Relaxed structures from a DFT study of Se on As's site next to interstitial H in GaAs (F-43m)

They can include metastable forms and reference structures, such as a clean host or a free molecule. Learned potentials proposed many of the starting structures, and made any amorphous part.

A periodic cell (As127Ga128HSe), relaxed in DD-r2SCAN (8.6% exact exchange):
257
Lattice="-11.3152 11.3152 11.3152 11.3152 -11.3152 11.3152 11.3152 11.3152 -11.3152" pbc="T T T"
Ga 10.801 10.802 -10.802
H 9.876 9.877 -9.877
Ga 11.327 8.476 -8.475
Ga 8.474 11.329 -8.475
As 7.077 7.078 -7.078
As 9.902 9.903 -7.059
As 12.73 7.049 -7.048
As 7.047 12.731 -7.048
Ga 5.664 5.666 -5.665
Ga 8.49 8.491 -5.654
Ga 14.142 8.478 -5.655
Ga 8.476 14.144 -5.655
Ga 11.318 5.643 -5.643
Ga 5.642 11.319 -5.643
Ga 11.307 11.308 -5.646
As 7.078 4.249 -4.249
As 12.731 4.233 -4.232
As 4.248 7.08 -4.249
As 9.901 7.069 -4.241
As 7.068 9.903 -4.241
As 4.231 12.732 -4.232
Ga 5.674 2.835 -2.835
Ga 11.317 2.822 -2.821
Ga 16.971 2.827 -2.826
Ga 2.834 5.675 -2.835
Ga 8.49 5.659 -2.827
Ga 14.144 5.656 -2.827
Ga 5.658 8.492 -2.827
Ga 11.315 8.485 -2.829
Ga 2.821 11.318 -2.822
Ga 8.484 11.317 -2.829
Ga 5.655 14.145 -2.827
Ga 2.826 16.972 -2.827
Se 1.401 1.402 -1.402
As 7.076 1.417 -1.416
As 12.731 1.41 -1.41
As 18.379 1.412 -1.411
As 9.902 4.243 -1.413
As 15.557 4.244 -1.413
As 4.257 4.258 -1.432
As 1.415 7.078 -1.416
As 7.073 7.074 -1.415
As 12.729 7.072 -1.414
As 4.242 9.904 -1.413
As 9.899 9.9 -1.416
As 1.409 12.732 -1.41
As 7.071 12.731 -1.414
As 4.242 15.559 -1.413
As 1.41 18.38 -1.411
Ga 5.664 0.003 -0.002
Ga 11.316 -0.002 0.003
Ga 16.961 -0.007 0.007
Ga 8.49 2.83 0.001
Ga 14.142 2.831 0.003
Ga 2.858 2.859 -0.014
Ga 0.001 5.666 -0.002
Ga 5.664 5.665 0.003
Ga 11.315 5.659 0.001
Ga 16.966 5.662 0.003
Ga 2.829 8.491 0.001
Ga 8.487 8.488 0.001
Ga -0.004 11.317 0.003
Ga 5.658 11.317 0.001
Ga 11.312 11.313 -0.002
Ga 2.83 14.144 0.003
Ga -0.008 16.962 0.007
Ga 5.66 16.967 0.003
As 7.071 -1.414 1.415
As 12.731 -1.415 1.416
As 18.374 -1.412 1.413
As 4.239 1.416 1.401
As 9.901 1.413 1.414
As 15.555 1.419 1.417
As 1.415 4.24 1.402
As 7.074 4.246 1.413
As 12.728 4.247 1.417
As 18.377 4.251 1.416
As -1.415 7.072 1.415
As 4.245 7.076 1.413
As 9.901 7.074 1.415
As 1.412 9.902 1.414
As 7.073 9.902 1.415
As -1.416 12.732 1.416
As 4.246 12.729 1.417
As 1.418 15.556 1.417
As -1.414 18.375 1.413
As 4.249 18.378 1.416
As 1.497 -1.457 1.457
As -1.458 1.498 1.457
Ga 5.655 -2.829 2.829
Ga 11.314 -2.827 2.827
Ga 16.968 -2.824 2.824
Ga 2.844 0.011 2.845
Ga 8.485 0.001 2.828
Ga 14.144 0.001 2.83
Ga 0.009 2.845 2.846
Ga 5.654 2.835 2.822
Ga 11.315 2.828 2.827
Ga 16.97 2.829 2.838
Ga -2.83 5.656 2.829
Ga 2.834 5.656 2.822
Ga 8.487 5.66 2.83
Ga 14.141 5.663 2.833
Ga 0 8.486 2.828
Ga 5.659 8.489 2.83
Ga 11.315 8.488 2.83
Ga -2.828 11.315 2.828
Ga 2.827 11.317 2.828
Ga 8.487 11.317 2.83
Ga 0 14.145 2.831
Ga 5.662 14.142 2.833
Ga -2.825 16.969 2.825
Ga 2.827 16.971 2.838
As 7.071 -4.243 4.243
As 12.729 -4.241 4.241
As 9.899 -1.413 4.242
As 15.556 -1.413 4.246
As 7.064 1.413 4.237
As 12.728 1.415 4.244
As 4.24 4.242 4.242
As 9.899 4.24 4.239
As 15.553 4.248 4.245
As -4.244 7.072 4.243
As 1.412 7.066 4.237
As 7.071 7.072 4.244
As 12.727 7.078 4.25
As -1.414 9.901 4.242
As 4.238 9.9 4.239
As 9.9 9.901 4.244
As -4.242 12.731 4.241
As 1.414 12.729 4.244
As -1.414 15.557 4.246
As 4.247 15.555 4.245
As 4.249 -1.415 4.253
As 1.41 1.412 4.25
As -1.417 4.251 4.253
As 7.077 12.728 4.25
Ga 5.658 -5.658 5.659
Ga 11.311 -5.65 5.651
Ga 8.485 -2.827 5.655
Ga 14.142 -2.824 5.656
Ga 5.66 -0.002 5.664
Ga 11.313 0.001 5.656
Ga 2.826 2.827 5.659
Ga 8.481 2.827 5.652
Ga 14.142 2.83 5.659
Ga -5.66 5.659 5.659
Ga -0.004 5.662 5.664
Ga 5.655 5.657 5.657
Ga 11.312 5.652 5.654
Ga -2.828 8.486 5.656
Ga 2.826 8.482 5.652
Ga 8.485 8.486 5.66
Ga -5.652 11.313 5.651
Ga 0 11.314 5.657
Ga 5.651 11.313 5.654
Ga -2.825 14.143 5.656
Ga 2.829 14.143 5.659
As 7.072 -7.074 7.074
As 12.747 -7.057 7.058
As 4.247 -4.245 7.076
As 9.901 -4.24 7.07
As 1.418 -1.417 7.075
As 7.075 -1.415 7.076
As 12.727 -1.412 7.073
As -1.418 1.419 7.075
As 4.242 1.413 7.072
As 9.897 1.414 7.069
As -4.246 4.248 7.076
As 1.412 4.243 7.072
As 7.069 4.239 7.068
As 12.727 4.243 7.072
As -7.075 7.074 7.074
As -1.416 7.077 7.076
As 4.238 7.07 7.068
As 9.899 7.063 7.065
As -4.241 9.902 7.07
As 1.413 9.899 7.069
As 7.062 9.9 7.065
As -7.059 12.748 7.058
As -1.413 12.729 7.073
As 4.242 12.728 7.072
Ga 11.328 -8.456 8.457
Ga 8.492 -5.66 8.48
Ga 5.662 -2.833 8.489
Ga 11.313 -2.824 8.485
Ga 2.83 -0.003 8.487
Ga 8.487 0.001 8.488
Ga -0.004 2.831 8.487
Ga 5.655 2.827 8.485
Ga 11.311 2.828 8.485
Ga -2.834 5.663 8.489
Ga 2.826 5.656 8.486
Ga 8.476 5.655 8.487
Ga -5.661 8.493 8.481
Ga 0 8.488 8.488
Ga 5.654 8.478 8.487
Ga 11.325 8.47 8.47
Ga -8.458 11.329 8.457
Ga -2.825 11.315 8.485
Ga 2.827 11.312 8.485
Ga 8.469 11.326 8.471
As 9.857 9.858 9.817
As 9.913 -7.075 9.899
As 7.077 -4.249 9.903
As 4.246 -1.417 9.901
As 9.9 -1.413 9.902
As 1.409 1.41 9.899
As 7.071 1.414 9.9
As -1.418 4.247 9.901
As 4.231 4.232 9.899
As 9.897 4.241 9.896
As 7.047 7.048 9.899
As -4.251 7.078 9.903
As 1.413 7.072 9.9
As -7.076 9.914 9.899
As -1.414 9.901 9.902
As 4.24 9.899 9.896
Ga 8.469 -8.47 11.305
Ga 2.827 -2.827 11.314
Ga 8.487 -2.829 11.314
Ga 5.658 -0.001 11.314
Ga -2.828 2.828 11.314
Ga 2.821 2.822 11.313
Ga 8.484 2.83 11.314
Ga 5.642 5.643 11.311
Ga -0.002 5.659 11.314
Ga -8.471 8.47 11.305
Ga -2.831 8.488 11.314
Ga 2.829 8.485 11.314
Ga 8.474 8.475 11.302
As 4.238 -4.239 12.731
As 1.412 -1.414 12.729
As 7.073 -1.415 12.729
As -1.415 1.413 12.729
As 4.242 1.413 12.727
As -4.24 4.24 12.731
As 1.412 4.243 12.727
As 7.068 4.241 12.728
As -1.416 7.074 12.729
As 4.24 7.069 12.728
Ga 5.659 -2.829 14.142
Ga 2.829 -0.001 14.14
Ga -0.002 2.83 14.14
Ga 5.658 2.828 14.139
Ga -2.831 5.66 14.142
Ga 2.826 5.659 14.139
As 4.245 -1.413 15.555
As 1.415 1.416 15.553
As -1.414 4.246 15.555
As 4.248 4.249 15.551
Ga 2.834 -2.822 16.975
Ga 0.001 0.003 16.965
Ga -2.823 2.835 16.975
Ga 2.834 2.835 16.956
As 1.415 -1.401 18.391
As -1.402 1.416 18.391

A periodic cell (As127Ga128HSe, charge +2), relaxed in r2SCAN:
257
Lattice="-11.3358 11.3358 11.3358 11.3358 -11.3358 11.3358 11.3358 11.3358 -11.3358" pbc="T T T"
As 9.913 9.922 -7.088
As 7.088 12.748 -7.076
Ga 8.481 8.513 -5.679
As 9.895 7.091 -4.256
As 4.25 7.081 -4.247
As 7.077 9.921 -4.249
As 4.249 12.753 -4.25
Ga 13.786 5.929 -3.094
Ga 11.267 8.551 -2.852
Ga 5.662 2.832 -2.831
Ga 11.303 2.822 -2.804
Ga 2.835 5.666 -2.832
Ga 8.478 5.67 -2.836
Ga 5.661 8.503 -2.834
Ga 2.834 11.337 -2.833
Ga 8.484 11.351 -2.841
Ga 5.665 14.172 -2.837
Ga 2.835 17.002 -2.837
H 14.976 4.948 -2.114
As 1.419 1.417 -1.419
As 4.249 4.25 -1.416
As 9.895 4.251 -1.417
As 1.421 7.085 -1.415
As 7.076 7.086 -1.415
As 12.69 7.166 -1.374
As 4.249 9.92 -1.417
As 9.891 9.944 -1.406
As 1.416 12.753 -1.418
As 7.077 12.76 -1.416
As 4.25 15.586 -1.421
As 1.42 18.417 -1.42
As 15.813 4.028 -1.194
Ga 2.831 2.837 -0.003
Ga 8.486 2.823 0.011
Ga 11.303 5.639 0.012
Ga 0.007 5.673 0.003
Ga 5.662 5.666 0.002
Ga 2.836 8.503 0.001
Ga 8.491 8.498 0.002
Ga 0.005 11.34 0.003
Ga 5.669 11.333 -0.004
Ga 2.836 14.168 -0.007
Ga 14.115 2.752 0.082
As 7.085 -1.416 1.414
As 12.751 -1.42 1.419
As -1.408 1.412 1.422
As 4.252 1.423 1.412
As 9.914 1.414 1.42
As 1.419 4.253 1.417
As 7.081 4.252 1.419
As 12.746 4.255 1.43
As -1.413 7.086 1.42
As 4.25 7.085 1.417
As 9.917 7.087 1.419
As 1.418 9.919 1.417
As 7.082 9.919 1.418
As 4.249 12.75 1.412
As -1.416 12.753 1.417
As 1.414 15.584 1.409
As 15.6 1.384 1.45
Ga 2.822 0.019 2.815
Ga 8.497 -0.004 2.838
Ga 19.833 0.004 2.83
Ga 0.002 2.841 2.833
Ga 5.663 2.837 2.836
Ga 11.323 2.826 2.846
Ga 2.833 5.671 2.834
Ga 8.498 5.663 2.836
Ga 0.005 8.507 2.837
Ga 5.669 8.497 2.832
Ga 11.338 8.497 2.84
Ga -2.828 11.342 2.841
Ga 2.839 11.33 2.83
Ga 8.508 11.329 2.828
Ga 0.002 14.169 2.828
Ga 5.685 14.154 2.812
Ga 2.83 17.011 2.8
Ga -0.017 19.854 2.813
Ga 14.161 -0.024 2.858
Ga 17.005 2.829 2.857
Ga -2.807 5.677 2.864
Ga 14.168 5.664 2.855
As 7.092 -4.235 4.245
As 4.269 -1.393 4.227
As 1.418 1.425 4.249
As 4.251 4.256 4.25
As 7.085 7.084 4.249
As 4.25 9.913 4.249
As 9.92 9.917 4.25
As 1.415 12.747 4.248
As 7.087 12.747 4.247
As -1.445 15.576 4.226
As 4.239 15.58 4.22
As 1.4 18.412 4.228
As 12.754 -4.252 4.251
As 9.92 -1.417 4.251
As 15.587 -1.428 4.262
As 7.085 1.42 4.25
As 12.751 1.415 4.255
As -1.403 4.25 4.266
As 15.588 4.249 4.26
As 9.916 4.251 4.255
As -4.247 7.087 4.258
As 1.417 7.086 4.251
As 12.752 7.084 4.257
As -1.415 9.92 4.253
As -4.254 12.752 4.251
Ga 2.742 -2.724 5.558
Ga 2.866 14.142 5.638
Ga 5.743 16.914 5.578
Ga -0.068 17.022 5.619
Ga 16.997 -5.668 5.667
Ga 8.523 -2.839 5.673
Ga 14.168 -2.841 5.675
Ga -0.017 0.021 5.651
Ga 5.664 0.023 5.672
Ga 11.335 -0.002 5.673
Ga 16.997 0 5.671
Ga -2.835 2.839 5.67
Ga 2.831 2.847 5.664
Ga 8.499 2.836 5.673
Ga 14.165 2.831 5.674
Ga -5.666 5.671 5.674
Ga 0.008 5.673 5.676
Ga 5.668 5.669 5.667
Ga 11.334 5.664 5.672
Ga -2.831 8.506 5.674
Ga 2.836 8.498 5.668
Ga 8.505 8.496 5.664
Ga -5.667 11.338 5.673
Ga 0.002 11.33 5.673
Ga 5.677 11.319 5.656
Ga -2.845 14.168 5.672
Se 4.249 -4.207 7.041
As 1.354 15.544 7.004
As 7.101 -7.09 7.098
As 12.756 -7.086 7.085
As 9.933 -4.251 7.086
As 1.4 -1.394 7.094
As 7.092 -1.41 7.069
As 12.754 -1.417 7.086
As -1.42 1.423 7.088
As 4.252 1.434 7.084
As 9.917 1.417 7.085
As 12.751 4.249 7.086
As -4.251 4.252 7.086
As 1.42 4.255 7.089
As 7.085 4.254 7.085
As -7.085 7.086 7.086
As -1.416 7.086 7.086
As 4.251 7.084 7.084
As 9.92 7.083 7.084
As -4.25 9.921 7.086
As 1.416 9.913 7.086
As 7.089 9.912 7.083
As 4.251 12.733 7.083
As -7.086 12.753 7.085
As -1.419 12.751 7.083
As -4.26 15.585 7.084
Ga 8.534 -5.668 8.502
Ga 11.346 -2.83 8.507
Ga 2.83 0.034 8.494
Ga 8.51 0.009 8.513
Ga -0.002 2.842 8.5
Ga 5.672 2.846 8.507
Ga 11.335 2.834 8.504
Ga -2.833 5.669 8.5
Ga 2.835 5.671 8.504
Ga 8.503 5.67 8.501
Ga -5.668 8.503 8.501
Ga -0.002 8.498 8.506
Ga 5.67 8.496 8.499
Ga 11.343 8.494 8.497
Ga -2.838 11.333 8.507
Ga 2.833 11.315 8.506
Ga 8.529 11.306 8.493
Ga 5.749 14.07 8.466
Ga 5.743 -2.744 8.592
As 9.929 -7.088 9.922
As 7.101 -4.264 9.924
As 4.239 -1.386 9.926
As 9.924 -1.415 9.919
As 1.413 1.425 9.922
As 7.088 1.425 9.919
As -1.417 4.253 9.918
As 4.25 4.255 9.92
As 9.919 4.252 9.917
As -4.251 7.085 9.916
As 1.415 7.084 9.921
As 7.085 7.084 9.918
As -7.085 9.92 9.914
As -1.42 9.915 9.919
As 4.252 9.91 9.921
As 9.933 9.904 9.92
As 1.41 12.74 9.915
As 7.128 12.709 9.936
As -4.255 12.751 9.918
Ga 8.523 -8.507 11.341
Ga 8.517 -2.817 11.35
Ga 0.002 0.006 11.337
Ga -2.829 2.831 11.329
Ga 2.836 2.841 11.337
Ga 8.507 2.841 11.338
Ga -5.664 5.663 11.324
Ga 0 5.666 11.336
Ga 5.665 5.671 11.333
Ga 11.334 5.67 11.328
Ga -8.505 8.506 11.323
Ga -2.837 8.497 11.334
Ga 2.83 8.496 11.339
Ga 8.501 8.5 11.331
Ga -5.673 11.334 11.333
Ga -0.013 11.324 11.344
Ga 5.669 11.313 11.341
Ga 5.749 -5.632 11.435
Ga 2.866 -2.804 11.364
Ga 5.685 0.022 11.352
As -4.248 4.251 12.745
As 7.077 4.25 12.746
As -7.084 7.086 12.736
As 9.915 7.082 12.747
As -9.917 9.921 12.745
As 7.128 -7.102 12.797
As 4.25 -4.249 12.773
As 1.415 -1.414 12.759
As 7.087 -1.413 12.758
As -1.416 1.418 12.753
As 4.249 1.422 12.756
As 1.416 4.252 12.753
As -1.418 7.085 12.753
As 4.249 7.084 12.753
As 7.088 9.91 12.758
Ga -5.672 8.498 14.147
Ga 5.677 -2.822 14.187
Ga 2.839 0.004 14.176
Ga 0.005 2.831 14.166
Ga 5.669 2.838 14.173
Ga -2.826 5.657 14.161
Ga 2.834 5.667 14.169
Ga 8.484 5.675 14.155
Ga 0 8.497 14.172
Ga 5.661 8.499 14.17
As 4.25 -1.414 15.592
As 1.418 1.418 15.587
As -1.412 4.25 15.585
As 4.249 4.251 15.586
As 7.077 7.083 15.585
Ga 2.836 -2.833 17.008
Ga 0.005 -0.003 16.999
Ga -2.819 2.82 16.987
Ga 2.836 2.833 17.003
Ga 0.011 5.663 17
As 1.417 -1.417 18.42
As -1.413 1.414 18.42
Ga 2.833 0.001 19.834
Ga 0.007 2.831 19.833
Ga 0.002 0.002 22.665

A periodic cell (As127Ga128HSe), relaxed in r2SCAN:
257
Lattice="-11.3358 11.3358 11.3358 11.3358 -11.3358 11.3358 11.3358 11.3358 -11.3358" pbc="T T T"
Ga 10.821 10.823 -10.822
H 9.894 9.896 -9.896
Ga 11.349 8.491 -8.491
Ga 8.49 11.35 -8.49
As 7.09 7.091 -7.09
As 12.753 7.061 -7.061
As 9.919 9.921 -7.072
As 7.06 12.755 -7.061
Ga 5.675 5.676 -5.675
Ga 11.339 5.654 -5.653
Ga 8.505 8.507 -5.664
Ga 14.168 8.493 -5.665
Ga 5.652 11.34 -5.653
Ga 11.328 11.329 -5.657
Ga 8.492 14.17 -5.665
As 7.091 4.257 -4.257
As 4.256 7.093 -4.257
As 12.754 4.24 -4.24
As 9.92 7.082 -4.249
As 7.081 9.921 -4.249
As 4.239 12.755 -4.24
Ga 5.684 2.84 -2.84
Ga 11.337 2.827 -2.826
Ga 17.002 2.832 -2.831
Ga 2.839 5.686 -2.84
Ga 8.506 5.67 -2.832
Ga 14.17 5.667 -2.832
Ga 5.669 8.507 -2.832
Ga 11.336 8.501 -2.835
Ga 2.826 11.339 -2.827
Ga 8.499 11.337 -2.835
Ga 5.665 14.171 -2.832
Ga 2.831 17.003 -2.832
Se 1.4 1.402 -1.401
As 7.089 1.419 -1.419
As 12.754 1.413 -1.412
As 18.413 1.414 -1.413
As 4.264 4.266 -1.435
As 9.92 4.251 -1.415
As 15.586 4.251 -1.415
As 1.418 7.091 -1.419
As 7.086 7.087 -1.418
As 12.753 7.085 -1.416
As 4.25 9.922 -1.415
As 9.917 9.918 -1.419
As 1.411 12.755 -1.412
As 7.084 12.754 -1.416
As 4.25 15.587 -1.415
As 1.413 18.414 -1.414
Ga 5.674 0.003 -0.002
Ga 11.337 -0.002 0.003
Ga 16.992 -0.007 0.008
Ga 8.505 2.836 0.001
Ga 14.168 2.836 0.003
Ga 2.862 2.864 -0.014
Ga 0.001 5.676 -0.002
Ga 5.674 5.675 0.003
Ga 11.336 5.669 0.001
Ga 16.997 5.672 0.003
Ga 2.834 8.507 0.001
Ga 8.502 8.504 0.001
Ga -0.004 11.338 0.003
Ga 5.668 11.337 0.001
Ga 11.332 11.333 -0.002
Ga 2.835 14.169 0.003
Ga -0.008 16.993 0.007
Ga 5.671 16.998 0.003
As 7.084 -1.417 1.417
As 12.754 -1.418 1.418
As 18.407 -1.415 1.416
As 4.247 1.419 1.404
As 9.919 1.416 1.417
As 15.583 1.422 1.42
As 1.418 4.248 1.404
As 7.087 4.254 1.416
As 12.752 4.255 1.42
As 18.41 4.259 1.419
As -1.418 7.085 1.417
As 4.252 7.089 1.416
As 9.919 7.087 1.418
As 1.415 9.92 1.417
As 7.086 9.92 1.418
As -1.419 12.755 1.418
As 4.254 12.753 1.42
As 1.421 15.584 1.42
As -1.416 18.408 1.416
As 4.257 18.411 1.419
As 1.5 -1.459 1.46
As -1.461 1.502 1.46
Ga 5.665 -2.834 2.834
Ga 11.335 -2.832 2.833
Ga 16.999 -2.829 2.83
Ga 8.5 0.001 2.833
Ga 14.17 0.001 2.836
Ga 5.664 2.84 2.827
Ga 11.336 2.833 2.833
Ga 17.001 2.834 2.843
Ga -2.835 5.667 2.834
Ga 2.839 5.666 2.827
Ga 8.503 5.671 2.835
Ga 14.167 5.674 2.839
Ga 0 8.502 2.833
Ga 5.669 8.504 2.835
Ga 11.336 8.503 2.835
Ga -2.833 11.336 2.833
Ga 2.832 11.337 2.833
Ga 8.502 11.337 2.835
Ga 0 14.171 2.836
Ga 5.673 14.168 2.839
Ga -2.83 17 2.83
Ga 2.833 17.002 2.843
Ga 2.849 0.011 2.851
Ga 0.009 2.851 2.851
As 12.753 -4.249 4.249
As 9.917 -1.416 4.249
As 7.077 1.415 4.245
As 4.248 4.249 4.25
As 9.917 4.247 4.247
As 1.414 7.079 4.245
As -1.417 9.919 4.25
As 4.246 9.918 4.247
As -4.25 12.754 4.249
As 7.084 -4.251 4.251
As 4.257 -1.418 4.261
As 15.584 -1.415 4.254
As 1.413 1.414 4.258
As 12.752 1.418 4.251
As -1.419 4.259 4.261
As 15.582 4.256 4.253
As -4.252 7.085 4.251
As 7.084 7.085 4.251
As 12.75 7.091 4.258
As 9.918 9.919 4.251
As 1.417 12.753 4.252
As 7.09 12.751 4.258
As -1.416 15.585 4.254
As 4.255 15.583 4.253
Ga 5.668 -5.669 5.669
Ga 11.332 -5.661 5.661
Ga 8.5 -2.832 5.666
Ga 14.167 -2.829 5.667
Ga 5.671 -0.003 5.674
Ga 11.334 0.002 5.667
Ga 2.831 2.832 5.669
Ga 8.496 2.832 5.662
Ga 14.167 2.835 5.67
Ga -5.67 5.669 5.669
Ga -0.004 5.672 5.674
Ga 5.666 5.667 5.667
Ga 11.332 5.662 5.664
Ga -2.833 8.501 5.666
Ga 2.831 8.498 5.663
Ga 8.501 8.502 5.67
Ga -5.662 11.333 5.661
Ga 0 11.335 5.667
Ga 5.661 11.333 5.664
Ga -2.83 14.169 5.667
Ga 2.834 14.168 5.67
As 7.085 -7.087 7.087
As 12.77 -7.07 7.071
As 4.255 -4.252 7.089
As 9.919 -4.247 7.083
As 1.421 -1.419 7.088
As 7.088 -1.418 7.089
As 12.751 -1.414 7.085
As -1.421 1.422 7.088
As 4.25 1.416 7.085
As 9.915 1.417 7.081
As 7.082 4.247 7.08
As -4.254 4.256 7.089
As 1.414 4.251 7.085
As 12.75 4.251 7.085
As -7.088 7.087 7.087
As -1.419 7.09 7.089
As 4.246 7.083 7.081
As 9.916 7.075 7.078
As -4.249 9.92 7.083
As 1.416 9.917 7.082
As 7.074 9.918 7.078
As -7.072 12.771 7.071
As -1.415 12.752 7.086
As 4.25 12.752 7.085
Ga 11.349 -8.472 8.472
Ga 8.508 -5.67 8.496
Ga 5.673 -2.838 8.504
Ga 11.334 -2.829 8.501
Ga 2.835 -0.003 8.503
Ga 8.503 0.001 8.503
Ga -0.004 2.836 8.503
Ga 5.665 2.833 8.501
Ga 11.332 2.834 8.5
Ga -2.839 5.674 8.504
Ga 2.831 5.667 8.501
Ga 8.492 5.666 8.502
Ga -5.671 8.509 8.496
Ga 0 8.504 8.503
Ga 5.665 8.493 8.503
Ga 11.345 8.485 8.485
Ga -2.83 11.335 8.501
Ga 2.832 11.333 8.5
Ga 8.484 11.346 8.486
Ga -8.473 11.351 8.472
As 9.875 9.876 9.835
As 9.931 -7.088 9.917
As 7.09 -4.257 9.921
As 4.254 -1.419 9.919
As 9.918 -1.416 9.92
As 1.411 1.413 9.917
As 7.084 1.417 9.918
As 4.239 4.24 9.917
As 9.915 4.249 9.914
As -1.421 4.255 9.919
As -4.259 7.091 9.921
As 1.416 7.085 9.918
As 7.06 7.061 9.918
As -7.089 9.932 9.917
As -1.417 9.92 9.92
As 4.247 9.917 9.914
Ga 8.484 -8.485 11.326
Ga 2.832 -2.832 11.335
Ga 8.502 -2.834 11.335
Ga 5.668 -0.001 11.335
Ga -2.833 2.833 11.335
Ga 2.826 2.827 11.334
Ga 8.499 2.835 11.335
Ga -0.002 5.669 11.335
Ga 5.652 5.653 11.332
Ga -8.486 8.485 11.326
Ga -2.836 8.503 11.335
Ga 2.834 8.501 11.335
Ga 8.49 8.491 11.322
As 4.246 -4.246 12.754
As 1.415 -1.416 12.752
As 7.086 -1.417 12.752
As -1.418 1.416 12.752
As 4.25 1.416 12.751
As -4.248 4.247 12.754
As 7.081 4.249 12.751
As 1.415 4.251 12.751
As -1.419 7.087 12.752
As 4.248 7.082 12.751
Ga 5.669 -2.834 14.168
Ga 2.834 -0.001 14.165
Ga -0.002 2.836 14.165
Ga 5.669 2.833 14.165
Ga -2.836 5.671 14.168
Ga 2.832 5.67 14.165
As 4.252 -1.415 15.584
As 1.418 1.419 15.581
As -1.417 4.254 15.584
As 4.256 4.257 15.579
Ga 2.839 -2.827 17.006
Ga 0.001 0.002 16.996
Ga -2.828 2.84 17.006
Ga 2.839 2.84 16.987
As 1.418 -1.404 18.424
As -1.405 1.419 18.424
